Computed values

- CaWB3 (P21/m): r²SCAN N(E_F) with SOC 0.24 per eV per atom, E_coh (SOC) 6.05 eV/atom
- Mg2ZrTaN4 (P2/m): r²SCAN N(E_F) with SOC 0.21 per eV per atom, E_coh (SOC) 5.88 eV/atom
- La2TaN3 (C2/c): r²SCAN N(E_F) with SOC 0.16 per eV per atom, E_coh (SOC) 6.44 eV/atom
- Mg-Pt-Au compound Mg2PtAu4 (I4/mmm): r²SCAN N(E_F) with SOC 0.17 per eV per atom
- Y6PtP2S3 (C2/m): r²SCAN N(E_F) with SOC 0.50 per eV per atom, E_coh (SOC) 5.75 eV/atom
- Ca-In-Bi compound CaInBi (Pnma): r2SCAN+rVV10 N(E_F) with SOC 0.25 per eV per atom
- AgTe4Se7 (Cm): r2SCAN+rVV10 N(E_F) with SOC 0.35 per eV per atom
- Nb-Ir-Pd compound Nb2IrPd2 (Immm): r²SCAN N(E_F) with SOC 0.80 per eV per atom
- Pd6Au5In (Cmmm): r²SCAN N(E_F) with SOC 0.30 per eV per atom
- lanthanum silver antimonide (La6Ag5Sb) (Immm): r²SCAN N(E_F) with SOC 0.94 per eV per atom
- Ir3GeB (P21/m): r²SCAN N(E_F) with SOC 0.37 per eV per atom
- Y-Rh-Au compound Y4Rh2Au (R-3m): r²SCAN N(E_F) with SOC 0.54 per eV per atom
- La3AuGa2 (P4/mmm): r²SCAN N(E_F) with SOC 0.95 per eV per atom
- Li2Ag2Au2InAl (P-4m2): r²SCAN N(E_F) with SOC 0.26 per eV per atom
- Sr-Pt compound Sr3Pt (P6322): r²SCAN N(E_F) with SOC 0.39 per eV per atom
- Ag-In-Sn compound Ag8In2Sn (C2/m): r²SCAN N(E_F) with SOC 0.27 per eV per atom
- Y2ScCSb (P4/mmm): r²SCAN N(E_F) with SOC 0.65 per eV per atom
- Mg-Ga-Bi compound Mg4GaBi2 (P1): r²SCAN N(E_F) with SOC 0.15 per eV per atom
- scandium hafnium telluride (ScHfTe4) (P2/m): r2SCAN+rVV10 N(E_F) with SOC 0.32 per eV per atom
- cerium tantalum sulfide (Ce2TaS6) (P21/c): r²SCAN N(E_F) with SOC 0.73 per eV per atom
- Pr9Sb5O5 (P4/n): r2SCAN+rVV10 N(E_F) with SOC 0.26 per eV per atom
- CoPt3Se8 (R-3m): r2SCAN+rVV10 N(E_F) with SOC 0.30 per eV per atom
- Rh-Pd-Pt compound RhPd5Pt6 (Immm): r²SCAN N(E_F) with SOC 1.50 per eV per atom
- Pd-Cu-Au compound PdCu6Au12 (R-3): r²SCAN N(E_F) with SOC 0.29 per eV per atom
- Co-Pt compound CoPt (Cm): r²SCAN N(E_F) with SOC 0.73 per eV per atom, E_coh (SOC) 4.97 eV/atom
- silver nickel telluride (AgNiTe) (F-43m): r²SCAN N(E_F) with SOC 0.60 per eV per atom
- Ba5SrPt3 (P2/m): r²SCAN N(E_F) with SOC 0.33 per eV per atom
- Zr4SnC2Te (P-6m2): r²SCAN N(E_F) with SOC 0.33 per eV per atom
- Fe2PaHfO8 (I-4m2): r2SCAN+U N(E_F) with SOC 0.30 per eV per atom
- Sc6SbO12 (R-3): r²SCAN N(E_F) with SOC 0.41 per eV per atom
- Hf6GeAs3P2 (C2/m): r²SCAN N(E_F) with SOC 0.35 per eV per atom
- RhNb5Te12 (C2/m): r2SCAN+rVV10 N(E_F) with SOC 0.46 per eV per atom